Computed values

In2AlN3 in P-3m1, pressurized to 8 GPa by HSE06@PBE -> theoretical smallest direct gap 2.486 eV
Al2NP in P3m1 by DFT-HSE06 -> theoretical smallest direct gap 0.184 eV